Computed values

Si(001)-(2×1):H with one Sn atom immediately below the reaction site, which is itself not part of the H coverage, reaction Cl* + H* → HCl(g) (recombinative desorption) at the two atoms of one dimer (Si-Cl and Si-H), 2.36 nm² surface cell
functional: HSE06-D3(BJ)//r²SCAN+rVV10
remark: not checked against measurements
reaction energy (to the separated products): 2.93 eV

SiHI* dissociation to SiH* + I* on the CoSi(100) surface exposing both Co and Si
functional: rev-vdW-DF2
remark: not checked against measurements; a bond is so stretched that an adsorbate may be little more than its pieces
reaction energy (each species adsorbed separately): 0.20 eV

reaction Pt(CH₃)* + H* → Pt* + CH₄* on Pt(111)
functional: optB88-vdW//rev-vdW-DF2
remark: this method puts whole depositions too far uphill
reaction energy (each species adsorbed separately): 0.21 eV

N₂H₄* dissociation to NH₂NH* + H* on the TiN(100) surface exposing both N and Ti
functional: optB88-vdW//rev-vdW-DF2
remark: not checked against measurements
reaction energy (each species adsorbed separately): 0.26 eV

the reaction Ir(CH2CHCH2)2* + O* → Ir(CH2CHCH2)(CH2CCH2)* + OH* on Ir(111)
functional: RPBE//rev-vdW-DF2
remark: this method puts whole depositions too far uphill
reaction energy (each species adsorbed separately): -0.07 eV

the reaction Mo((CH3)3CN)2* → Mo(CH3C(CH2)(CH3)N)((CH3)3CN)* + H* on Mo(111)
functional: optB88-vdW//rev-vdW-DF2
remark: this method puts whole depositions too far uphill
reaction energy (each species adsorbed separately): -0.09 eV

reaction CCHC* → CHC* + C* on Ru(0001) precovered with 3.9 CO per nm², surface cell area 1.02 nm²
functional: optB88-vdW//rev-vdW-DF2
remark: not checked against measurements
reaction energy (each species adsorbed separately): -0.12 eV

the reaction TiF4* + SiH3* → TiF3* + SiH3F* on Si-terminated C54-TiSi2(111)
functional: RPBE//rev-vdW-DF2
remark: this method puts whole depositions too far uphill
reaction energy (each species adsorbed separately): 0.17 eV

amorphous Si3N4 with 4.3 NH2 and 4.3 NH per nm², reaction N-H* + MoO2Cl2 → N-MoO2Cl* + HCl at a full inhibitor layer of trichloro(propyl)silane (bound by Si(nPr)Cl3 + H* → SiC3H7Cl2* + HCl; 2.6 per nm²), less one molecule per cell,, 1.16 nm² cell
functional: rev-vdW-DF2//r²SCAN+rVV10
remark: not checked against measurements; its edge-sharing tetrahedra may be unusually reactive; one patch of a glass that a learned potential made; the slab has a lower form
reaction energy (from the separated reactants to the separated products): 0.30 eV

the reaction SiCl3OCH(CH2N(CH3)2)(CH3)* → dmap* + SiCl3* on Si-terminated NiSi2(111), dmap: 1-dimethylamino-2-propoxide
functional: RPBE//rev-vdW-DF2
remark: not checked against measurements
reaction energy (each species adsorbed separately): -0.39 eV

amorphous SiO₂ with 4.1 × 10¹⁴ F atoms/cm², reaction SiMe3(NMe2) → SiMe3* + NMe2* (opening one of the surface's Si-O bonds; SiMe3(NMe2) = (dimethylamino)trimethylsilane), 1.45 nm² supercell
functional: optB88-vdW//r²SCAN+rVV10
remark: not checked against measurements; one patch of a glass that a learned potential made; the slab has a lower form
reaction energy (from the separated reactants to the adsorbed products, with the surface annealed): -1.39 eV

splitting of CH₂CH* into CH₂* and CH* on the tetragonal WSi₂(112) surface with silicon as the outermost layer
functional: RPBE//rev-vdW-DF2
remark: not checked against measurements; the surface itself rearranges
reaction energy (each species adsorbed separately): -0.26 eV